Calculated properties

Compound & Space group & Case & Functional & Remark & Result & experimental value \\
\hline
Ge5Si & P3m1 & at 1.5 GPa & GFN1-xTB (tight binding) & - & lowest zone-centre optic mode frequency (negative when imaginary) 46.52 cm⁻¹ & - \\
GaAlAsP & Cm, No. 8 & [100] axis strained uniaxially by -1.5% & HSE06@PBE & - & calculated E$_{g}$^dir 2.370 eV & - \\
Ni2AgSn & Fm-3m & - & GGA-PBE & - & volume 14.8 Å³/atom & - \\
Zn$_{3}$S$_{2}$Se & P3m1, No. 156 & P = 3 GPa & rSCAN & - & calculated E$_{g}$^dir 2.312 eV & - \\
MnS$_{2}$ & Fd$\bar{3}$m, No. 227 & - & GGA-PBE & - & magnetic moment per atom 0.98 Bohr magnetons per atom & - \\
InGaAlSb$_{3}$ & P3m1, No. 156 & [1$\bar{1}$00] axis strained uniaxially by +1.5% & GGA-PBE & - & calculated band gap 0.00 eV & - \\
LaScBr$_{4}$Cl$_{2}$ & Pm, No. 6 & [001] axis strained uniaxially by -1.5% & LDA & doubtful: the cell may not be fully relaxed & electron band mass 2.07 m_e & - \\
YScGaN3 & P3m1 & - & GGA-PBEsol & - & calculated band gap 0.68 eV & - \\
rock-salt ZnO & Fm-3m & +3% shear strain between [110] and [001] & GW (G0W0 from PBE) & - & calculated band gap 1.82 eV & unstrained ZnO (phase not stated): band gap 3.35 eV (bulk, listed as optical band gap) \\
ZrHfN$_{2}$ & P4/mmm, No. 123 & - & GGA-PBEsol & - & formation energy from the elements -1.93 eV/atom & - \\
In2Ga2As3P & P3m1 & +2% biaxial strain in the (10-10) plane & GGA-PBE & - & strain energy 7.180 meV per atom; mean in-plane stress σ$_{∥}$ (positive = tensile) 2.191 GPa & - \\
Ce$_{2}$MnN$_{2}$Cl$_{2}$ & I4/mmm, No. 139 & - & MACE-MPA-0 (machine-learned potential) & - & volume 17.3 Å³/atom & - \\
GaAl$_{3}$P$_{3}$As & R3m, No. 160 & +2.4% strain along the [0001] axis, no transverse cell relaxation & LDA & - & average nearest-neighbour interatomic distance 2.384 angstrom; minimum first-shell distance around Al 2.378 angstrom; largest Al–ligand distance in the first coordination shell 2.477 angstrom & - \\
Cd2Zn2PbGeO8 & Pmm2 & - & HSE06@PBE & - & calculated E$_{g}$^dir 1.504 eV & - \\
ZrSiS & P4/nmm, No. 129 & biaxially strained by +1.6% in the (110) plane & GGA-PBEsol & - & strain component in the direction normal to (110) -0.561 % & - \\
TaW3N4 & Pmm2 & - & GGA-PBEsol & - & volume 10.2 Å³/atom & - \\
TiVC$_{2}$ & P4/mmm, No. 123 & - & GGA-PBEsol & - & volume 9.3 Å³/atom & - \\
KO3Br & R3m & +1.5% shear strain between [0001] and [11-20] & GGA-PBEsol & without LO-TO splitting & highest phonon wavenumber at q = 0 (without LO–TO splitting) 770 cm⁻¹ & - \\
LuH3O3 & P63 & +1.5% biaxial strain in the (11-20) plane & GGA-PBEsol & - & volume 8.1 Å³/atom & - \\
LaPb$_{2}$ & P6/mmm, No. 191 & - & GGA-PBE & - & density of states N(E) averaged over approximately E$_{F}$ ± 0.2 eV 0.731 states/eV per atom & - \\
SiGe & Pmm2, No. 25 & (001)-plane biaxial strain: +3%, cell clamped out of plane & GGA-PBE & - & calculated band gap 0.21 eV & Si0.5Ge0.5 (alloy, amorphous): optical gap 1.45 eV (film, hydrogenated a-Si,Ge:H, about 50 at.% Ge, glow discharge, Tauc plot) \\
Sr$_{2}$HfZrO$_{6}$ & C2/m, No. 12 & - & MACE-MPA-0 (machine-learned potential) & - & bulk modulus K 154 GPa & - \\
Eu$_{2}$Os$_{12}$As$_{7}$ & P$\bar{6}$, No. 174 & - & PBE+U & - & formation energy from the elements 0.13 eV/atom & - \\
NaI & Fm$\bar{3}$m, No. 225 & - & SevenNet-l3i5 (machine-learned potential) & - & formation energy from the elements -1.37 eV/atom & formation enthalpy -69.28 kcal/mol, or -1.502 eV/atom (291 K) \\